DFT results

Ca8O24TcTi7 (P-1, triclinic) by HSE06 => calculated VBM–CBM gap 2.62 eV
BrC9ClMg10N18 (P3m1, trigonal) by HSE06 => calculated VBM–CBM gap 3.34 eV
Mg7Ni5O15Zn3 (Imm2, orthorhombic) by HSE06 => calculated VBM–CBM gap 4.13 eV
Bi12O24PtRuY2 (P-1, triclinic) by HSE06 => calculated VBM–CBM gap 2.14 eV
As2CdIn2Te (P3m1, trigonal) by HSE06 => calculated VBM–CBM gap 0.41 eV
Ag6Re2O8TeSe (P21) by r2SCAN => calculated VBM–CBM gap 1.35 eV
RaCO3 (Pbcm) by HSE06 => calculated VBM–CBM gap 6.00 eV
Pd5TaTe2 (I4/mmm, tetragonal) by r2SCAN => calculated VBM–CBM gap 0.00 eV